{"compound": "CH₃C(CH₃)N* → CH₃C(CH₂)N* + H* on W(110)", "method": "RPBE//rev-vdW-DF2", "E_a from the adsorbed reactant [eV]": 0.64}
{"compound": "reaction SiHF₃(a) → SiF₃(a) + H(a) on RhSi(011) in the MnP structure with Si termination (axes b < a < c)", "method": "rev-vdW-DF2", "remark": "this method missed its lab check; the saddle is mainly another motion than the bond's breaking", "E_a from the adsorbed reactant [eV]": 0.03, "E_TS − E(gas-phase reactant) [eV]": -0.21}
{"compound": "CO₂* → CO* + O* on Ru(0001) with 11.8 × 10¹⁴ O atoms/cm² present beforehand", "system": "slab area 1.02 × 10⁻¹⁴ cm² per cell", "method": "rev-vdW-DF2", "remark": "this method missed its lab check on clean surfaces' barriers", "E_a from the adsorbed reactant [eV]": 1.36, "E_a of the reverse step, with the products adsorbed apart as the reference [eV]": 1.47, "E_TS − E(gas-phase reactant) [eV]": 1.15}
{"compound": "reaction AlH(acac)* → Al(acac)* + H* on Rh(111)", "system": "acac: acetylacetonate", "method": "r²SCAN+rVV10//rev-vdW-DF2", "remark": "the same calculation in rev-vdW-DF2 missed its lab check; the slab's lower magnetic state isn't used", "E_a from the adsorbed reactant [eV]": 0.10}
{"compound": "fragmentation of surface-bound SiIN(C(CH₃)(NCH(CH₃)₂))(CH(CH₃)₂) into the adsorbates N,N'-diisopropylacetamidinate and SiI on the nickel/silicon-terminated (111) face of NiSi", "system": "iPr-amd: N,N'-diisopropylacetamidinate", "method": "RPBE//rev-vdW-DF2", "remark": "the surface itself rearranges; the saddle has no imaginary mode on a rigid slab; the saddle is mainly another motion than the bond's breaking", "E_a from the adsorbed reactant [eV]": 0.00}
{"compound": "the reaction Mo(N(CH3)2)(NH)* → Mo(HN(CH3)2)N* on Mo/N-terminated β-Mo2N(001)", "method": "RPBE//rev-vdW-DF2", "E_a from the adsorbed reactant [eV]": 1.68}
{"compound": "reaction cyclo[CH2CH2CH2CH2CHCH]* → cyclo[CH2CH2CH2CHCHCH]* + H* on Si-terminated TiSi(210) (axes b < c < a)", "method": "r²SCAN+rVV10//rev-vdW-DF2", "remark": "the same calculation in rev-vdW-DF2 missed its lab check", "E_a from the adsorbed reactant [eV]": 0.71, "E_TS − E(gas-phase reactant) [eV]": -0.16}
{"compound": "reaction SiH₃N(CH₃)₂* → SiH₂N(CH₃)₂* + H* on Ru/Si-terminated CsCl-type RuSi(110)", "method": "rev-vdW-DF2", "remark": "this method missed its lab check; the saddle has no imaginary mode on a rigid slab; it probably has a faster way to split", "E_a from the adsorbed reactant [eV]": 0.13, "E_TS − E(gas-phase reactant) [eV]": -1.97}
{"compound": "the reaction Al(CH3CH(CH2)CH3)2I* → Al(CH3CH(CH2)CH3)2* + I* on Al-terminated θ-CuAl2(001)", "method": "r²SCAN+rVV10//rev-vdW-DF2", "remark": "the same calculation in rev-vdW-DF2 missed its lab check", "E_a from the adsorbed reactant [eV]": 0.26, "E_TS − E(gas-phase reactant) [eV]": -1.46}
{"compound": "decomposition of surface-bound MoO₂Br₂ to surface-bound MoOBr₂ and O on Mo(110) with 7.1 coadsorbed CH₃ per nm²", "system": "slab area 1.12 × 10⁻¹⁴ cm² per cell", "method": "RPBE//rev-vdW-DF2", "E_a from the adsorbed reactant [eV]": 0.87, "E_TS − E(gas-phase reactant) [eV]": 0.40, "transition-state destabilisation relative to the clean surface, both energies referenced to the gas (positive = less stable) [eV]": 3.37}
{"compound": "Ta(HCl)(NH)Cl(ads) → Ta(NH)Cl(ads) + HCl(ads) on ε-TaN(10-11) (N termination)", "method": "r²SCAN+rVV10//rev-vdW-DF2", "remark": "the same calculation in rev-vdW-DF2 missed its lab check; only an estimate, as no saddle converged; a reactant or product has no intact minimum", "E_a from the adsorbed reactant [eV]": 0.43}
{"compound": "SiH₂F(ads) → SiH₂(ads) + F(ads) on Si-terminated IrSi(011) (axes b < a < c)", "method": "rev-vdW-DF2", "remark": "this method missed its lab check; the saddle has no imaginary mode on a rigid slab", "E_a from the adsorbed reactant [eV]": 0.32}
{"compound": "the reaction SiCl2N(CH3)2* → SiClN(CH3)2* + Cl* on Si-terminated NiSi2(111)", "method": "optB88-vdW//rev-vdW-DF2", "remark": "the same calculation in rev-vdW-DF2 missed its lab check", "E_a from the adsorbed reactant [eV]": 0.68}
{"compound": "the reaction SiClCH3* → CH3* + SiCl* on Si-terminated CoSi2(111)", "method": "r²SCAN+rVV10//rev-vdW-DF2", "remark": "the same calculation in rev-vdW-DF2 missed its lab check", "E_a from the adsorbed reactant [eV]": 1.39}
{"compound": "cyclo[CCCH₂CH₂CH(O)CCHCH₂]* → CCHCH₂CCCH₂CH₂CHO* on Ir(211)", "method": "rev-vdW-DF2", "remark": "this method missed its lab check", "E_a from the adsorbed reactant [eV]": 0.87}
{"compound": "elementary step CH₃CH₂CH₂CH* → CH₃CH₂CH₂C* + H* at the Al/Rh-terminated (110) surface of RhAl", "method": "r²SCAN+rVV10//rev-vdW-DF2", "remark": "the same calculation in rev-vdW-DF2 missed its lab check", "E_a from the adsorbed reactant [eV]": 0.62}
{"compound": "elementary step IrCl(CO)₂* → Ir(CO)₂* + Cl* at the Al/Ir-terminated (110) surface of IrAl", "method": "rev-vdW-DF2", "remark": "this method missed its lab check", "E_a from the adsorbed reactant [eV]": 0.32}
{"compound": "the reaction C2H6* → C2H5* + H* on Pt(111)", "method": "rev-vdW-DF2", "remark": "this method missed its lab check", "E_a from the adsorbed reactant [eV]": 0.59, "E_TS − E(gas-phase reactant) [eV]": 0.30}
{"compound": "the reaction cyclo[CCHCHCHCH]* → cyclo[CCCHCHCH]* + H* on Si-terminated C49-TiSi2(021) (axes a < c < b)", "method": "optB88-vdW//rev-vdW-DF2", "remark": "the same calculation in rev-vdW-DF2 missed its lab check", "E_a from the adsorbed reactant [eV]": 0.26}
{"compound": "reaction BC* → B* + C* on Al/Ni-terminated NiAl(110)", "method": "RPBE//rev-vdW-DF2", "remark": "the saddle has no imaginary mode on a rigid slab", "E_a from the adsorbed reactant [eV]": 1.29}
{"compound": "CF₃C(O)₂CHC(O)O* dissociation into CF₃C(O)O* and CHC(O)O* on Cu(111)", "method": "rev-vdW-DF2", "remark": "this method missed its lab check", "E_a from the adsorbed reactant [eV]": 0.68}
{"compound": "H₂* -> 2 H* on Si-terminated TaSi₂(10-12)", "method": "rev-vdW-DF2", "remark": "this method missed its lab check; DFT didn't follow the whole path", "E_a from the adsorbed reactant [eV]": 0.57, "E_TS − E(gas-phase reactant) [eV]": 0.51}
{"compound": "the reaction SiIOH* → SiOH* + I* on Si-terminated tetragonal WSi2(112)", "method": "r²SCAN+rVV10//rev-vdW-DF2", "remark": "the same calculation in rev-vdW-DF2 missed its lab check", "E_a from the adsorbed reactant [eV]": 0.13}
{"compound": "elementary step CNH₂* → CNH* + H* at the Si/Ti-terminated (0001) surface of Ti₅Si₃", "method": "rev-vdW-DF2", "remark": "this method missed its lab check; the program warned about an electronic state; the barrier may be too low, as DFT didn't follow the whole path", "E_a from the adsorbed reactant [eV]": 0.84}